Simulation summary

rev-vdW-DF2//r2SCAN+rVV10 gives the reaction O-H* + SiH4 → O-SiH3* + H2 (first ligand exchange) on silanol-terminated SiO2(101) in the α-cristobalite structure, αOH = 4.9 OH/nm² (single silanols only) (in-plane supercell area 1.63 nm²) (remark: r2SCAN+rVV10 missed its lab check on barriers) a transition-state energy relative to the adsorbed state of 1.59 eV, a transition state energy with respect to the isolated reactants of 1.39 eV, a reverse reaction barrier relative to the adsorbed product state of 2.29 eV and an energetic span of the reaction path, desorption included (largest rise from any state to a later one) of 1.59 eV.
HSE06-D3(BJ)//r2SCAN+rVV10 with a CCSD(T) cluster correction gives the etch step (*Si)GeCl3 + HCl(g) → *SiH + GeCl4(g) (HCl breaking the last Ge-Si back bond) on Si(111) surface with each topmost Si atom bonded to one H atom (A_cell = 1.15 nm²) (remark: r2SCAN+rVV10 missed its lab check on barriers) an intrinsic activation barrier (referenced to the adsorbed reactants) of 2.81 eV, a barrier height relative to the separated reactants of 2.59 eV, an activation energy of the reverse reaction starting from the adsorbed products of 2.63 eV and an overall reaction barrier, taken as the greatest climb from any state to a later one on the energy profile including desorption of 2.81 eV.